Calculated properties

## reaction 5 TiCpCl3(g) + 24 SiH2Cl2(g) → Ti5Si3(s) + 5 CpH(g) + 21 SiHCl3(g) + 11 H2(g)
rev-vdW-DF2 results
remark: this method missed its lab check, putting depositions too far uphill
electronic contribution to the reaction energy: 4.84 eV
Gibbs free energy of reaction at 200 °C and 1 bar partial pressure of each gas: 1.13 eV
Gibbs free energy of reaction at 300 °C and 1 bar partial pressure of each gas: 0.44 eV
Gibbs free energy of reaction at 400 °C and 1 bar partial pressure of each gas: -0.26 eV

## reaction Ir(MeCp)(chd)(g) + 6 HCOOH(g) → Ir(s) + C6H6(g) + 12 CO(g) + 21/2 H2(g), chd: 1,3-cyclohexadiene
RPBE//rev-vdW-DF2 results
remark: this method missed its lab check, putting depositions too far uphill
electronic contribution to the reaction energy: 11.78 eV
Gibbs free energy of reaction at 200 °C and 1 bar partial pressure of each gas: -1.86 eV
Gibbs free energy of reaction at 300 °C and 1 bar partial pressure of each gas: -4.14 eV
Gibbs free energy of reaction at 400 °C and 1 bar partial pressure of each gas: -6.44 eV

## the reaction WOCl4(g) + 2 Zn(C2H5)2(g) → W(s) + 2 ZnCl2(g) + 3/2 C2H4(g) + 2 C2H6(g) + CO(g) + H2(g)
r2SCAN+rVV10//rev-vdW-DF2 results
remark: this method missed its lab check, putting depositions too far uphill
electronic contribution to the reaction energy: -0.09 eV
Gibbs free energy of reaction at 200 °C and 1 bar partial pressure of each gas: -3.16 eV
Gibbs free energy of reaction at 300 °C and 1 bar partial pressure of each gas: -3.74 eV
Gibbs free energy of reaction at 400 °C and 1 bar partial pressure of each gas: -4.30 eV

## reaction Rh(MeCp)(chd)(g) + 63/2 H2O2(g) → Rh(s) + 12 CO2(g) + 39 H2O(g), chd: 1,3-cyclohexadiene
RPBE//rev-vdW-DF2 results
remark: this method missed its lab check, putting depositions too far uphill
electronic contribution to the reaction energy: -100.35 eV
Gibbs free energy of reaction at 200 °C and 1 bar partial pressure of each gas: -112.96 eV
Gibbs free energy of reaction at 300 °C and 1 bar partial pressure of each gas: -115.45 eV
Gibbs free energy of reaction at 400 °C and 1 bar partial pressure of each gas: -117.88 eV